First-principles data

Ni solute at the (10-13)[1-210] symmetrical tilt grain boundary in hcp Ru, solute on the Ru site 1.3 Å away from the interface plane, boundary area of 0.67 nm² per solute atom | r2SCAN meta-GGA (remark: this method missed its lab check) | segregation energy from a substitutional site in bulk Ru (negative if bound): -0.45 eV
amorphous In-Ga-Zn oxide (In:Ga:Zn = 10:1:1), O atom (bonded to 4 In; 3.83 Å from the defect) at an O vacancy holding two H (charge +2; as one H on metal and a hydroxyl; the missing O was bonded to 2 In and 1 Ga; nearest metals Ga at 1.8 Å, In at 2.0 Å, In at 2.3 Å, In at 3.2 Å and In at 3.5 Å) | LAK on r²SCAN geometries (remark: such values missed their lab check; a learned potential made the glass) | quadrupole coupling C_Q of ¹⁷O: 2.86 MHz
reaction Al(CH3CH(CH2)CH3)2(dmap)* → Al(CH3CH(CH2)CH3)2* + dmap* on Al-terminated NiAl(100), dmap: 1-dimethylamino-2-propoxide | RPBE//rev-vdW-DF2 (remark: this method puts whole depositions too far uphill) | reaction energy (each species adsorbed separately): -0.45 eV
MoO<sub>2</sub>Cl<sub>2</sub> on bare Si(111)-(2×2) featuring adatoms and rest atoms, coverage 0.65 × 10¹⁴ cm⁻², molecular state | r²SCAN+rVV10 (remark: not fully relaxed; at best metastable, as a reacted form is lower in r2SCAN+rVV10) | net Bader charge on the adsorbate: -1.87 e | vacuum level shift on adsorption: 0.74 eV | magnitude of the adsorbate's Hirshfeld spin moment: 1.84 μB
gallium(III) nitride, P<sub>N</sub>-Ga<sub>i</sub> associate, total magnetic moment 1 μB for q = +2 and 0 μB for q = +1 | HISS (remark: one charge is never the lowest (negative U); such values missed their lab check) | emission width at 0 K (electron capture at charge +2): 0.38 eV | emission width at 0 K (hole capture at charge +1): 0.41 eV
dissociation of adsorbed HI into adsorbed H and I on Mo(110) with 1.7 preadsorbed C<sub>6</sub>H<sub>6</sub> per nm², lateral cell area: 1.75 nm² | harmonic transition-state theory on r²SCAN+rVV10//rev-vdW-DF2 (remark: the same calculation in rev-vdW-DF2 missed its lab check on clean surfaces' barriers) | log10 of the forward rate constant in s⁻¹ (200 °C): 12.8 | log10 of the forward rate constant in s⁻¹ (300 °C): 12.9 | log10 of the forward rate constant in s⁻¹ (400 °C): 12.9 | log10 of the backward rate constant in s⁻¹ (300 °C, per site at unit coverages): -10.5
hydroxylated α-cristobalite SiO<sub>2</sub>(101) (single silanols, 4.9 OH/nm²), reaction O-AlMe2* + Me2NNH2 → O-AlMe(NHNMe2)* + CH4 (co-reactant's ligand exchange; following O-H* + AlMe3 → O-AlMe2* + CH4; the grafted Al is bonded to one O and one OH of the surface), lateral cell size 1.63 nm² | HSE06-D3(BJ)//r²SCAN+rVV10 | computed gap of the thin slab with its surface states (before the step): 5.93 eV | highest occupied level of the slab (before the step, relative to vacuum): -7.30 eV | lowest unoccupied level of the slab (before the step, relative to vacuum): -1.37 eV | computed gap of the thin slab with its surface states (at the transition state): 6.26 eV
elementary step Si<sub>2</sub>Cl<sub>6</sub>* → 2 SiCl<sub>3</sub>* on a tetragonal MoSi<sub>2</sub>(112) slab with Si termination and 9.7 O/nm² preadsorbed, lateral cell area: 1.24 nm² | rev-vdW-DF2 (remark: this method missed its lab check on clean surfaces' barriers; the surface itself rearranges; counts from the reactant's rearranged layer; the top may be too high, as its layer is in a higher form than the reactant's; the search may have missed a lower arrangement of the layer; may include a further rebuilding of the surface; a lower path may have been missed; only an estimate, as no saddle converged) | energy of the transition state relative to the gas-phase reactant: 1.38 eV
β-gallia (No. 12), Be<sub>Ga</sub>-Mg<sub>Ga</sub> associate, charge -1, spin 1/2, on the Ga site with 4 O at a mean 1.84 Å and the Ga site with 6 O at a mean 2.00 Å, about C1 symmetry, nucleus: O with 1 Be at 1.73 Å, 1 Ga at 1.91 Å and 1 Mg at 2.17 Å, with the most spin | r²SCAN on HSE06 geometries (remark: in a test radical the isotropic part was over 25% off the all-electron value) | isotropic ¹⁷O hyperfine coupling a: -97.1 MHz | axial ¹⁷O hyperfine coupling b (A∥ = a + 2b): -114 MHz
bare (0001)-oriented α-Al<sub>2</sub>O<sub>3</sub> substrate, ordered monolayer of the phosphonic acid C7H9O3P (R-PO(OH)2 → RPO3H* + H*, R = benzyl, H* on a surface anion), surface density 5.11 molecules per nm², 2 in each cell | r²SCAN+rVV10 on rev-vdW-DF2 geometries (remark: this kind of calculation missed its lab check; such changes were mostly too negative; protons moved, so the layer isn't quite the equation's product; the molecules pull a cation off the surface, and may etch it) | change in work function on coating (the step in the vacuum level, with no band bending): -0.68 eV
uncoated MgO(100) substrate, ordered monolayer of the alcohol C10H5F17O (R-OH → RO* + H*, R = 1H,1H,2H,2H-perfluorodecyl, H* on a surface anion), surface density 3.79 molecules per nm², 2 in each cell | rev-vdW-DF2 (remark: protons moved, so the layer isn't quite the equation's product) | number of gauche bonds in the tails: 1 per cell | mean number of bonds to the surface: 1 per molecule | mean bond length from the molecule's O to the surface's Mg: 2.26 Å
amorphous In-Zn-O with In:Zn = 1:3, O atom (bonded to 1 In and 3 Zn; 2.79 Å from the defect) at an O vacancy with one H 2.4 Å away (charge -1; as H on metal; the missing O was bonded to 1 In and 3 Zn; the metals nearest to the vacant site are In at 1.7 Å, Zn at 1.8 Å, Zn at 2.0 Å, Zn at 2.3 Å and In at 3.3 Å) | r2SCAN meta-GGA (remark: such values missed their lab check; a learned potential made the glass; it may ionize in a larger cell; metals trap two of the electrons, and in HSE06 such forms are almost never as stable as charge +1) | quadrupole coupling C_Q of ¹⁷O: 4.90 MHz | field-gradient asymmetry η: 0.28
amorphous oxide with a metal composition of In:Ga:Zn = 1:3:6, Ga atom (neighbours O at 1.82, 1.84, 1.85 and 1.88 Å; nearest metal Zn at 2.84 Å; 3.35 Å from the defect) at an O vacancy (charge +2; the missing O was bonded to 1 Ga and 3 Zn; nearest metals Zn at 2.2 Å, Ga at 2.3 Å, Zn at 2.5 Å, Zn at 2.6 Å and Ga at 3.1 Å) | r2SCAN meta-GGA (remark: such values missed their lab check; a learned potential made the glass; includes a lasting rearrangement of the glass) | quadrupole coupling C_Q of ⁷¹Ga: 18.0 MHz | field-gradient asymmetry η: 0.74
aluminium nitride (No. 186), decohesion between adjacent (10-11) planes, wurtzite, cleaved between planes 0.39 Å apart, Al-terminated on both faces | r2SCAN meta-GGA | density of broken bonds: 17.1 per nm² | longitudinal elastic stiffness along the plane's normal: 390 GPa
bare cubic TaN(100), distorted, surface Ta atom (bonded to 5 N, and to O of the adsorbate; level with the adsorbate-free surface's top heavy atom) beside intact adsorbed NO, coverage 0.65 per nm² | PBEsol ΔSCF on r²SCAN+rVV10 geometries (remark: its lab check passed, but had no case like this; the thin slab distorts; the surface is metastable, as it has a lower form; the slab is probably too thin, so it may be 0.4 eV off; a bond of the surface opens) | core-level Ta 4f7/2 binding-energy shift (relative to the substrate's own line): 0.24 eV
zirconium monocarbide (No. 225), Zn diffusing by the vacancy mechanism, Zr-site substitutional–vacancy pair, vacancy also on the Zr site | optB86b-vdW on r²SCAN geometries (remark: not checked against measurements; a lower path may be missing; activation energies built on it missed their lab check) | migration barrier (in all three dimensions): 4.54 eV | top of the highest hop in which the guest moves (above the lowest guest-vacancy pair): 3.13 eV